Computed values

| crystal | space group | system | method | remark | E$_{f}$ [eV] |
|---|---|---|---|---|---|
| Y4Zn3Al | Pmmm | neutral Y vacancy (next to 2 Al and 6 Zn), 32-atom cell, from the pure elements | DFT (LDA) | doubtful: it includes the strain energy of another functional's geometry | 2.20 |